Compound	System	Theory	Remark	C_Q(⁷¹Ga) [MHz]	Asymmetry parameter of the nuclear quadrupole interaction
amorphous InGaZnO4 of low density (5.53 g/cm³)	Ga atom (bonded to 4 O; 3.00 Å from the defect) at interstitial H (charge -1; as a hydroxyl; nearest metals Zn at 2.5 Å, Ga at 2.6 Å, In at 2.7 Å, Zn at 2.8 Å and Ga at 3.0 Å)	r2SCAN	such values missed their lab check; a learned potential made the glass; the structure isn't a minimum in HSE06; metals trap two of the electrons, and in HSE06 such forms are almost never as stable as charge +1; includes a lasting rearrangement of the glass	16.5	0.30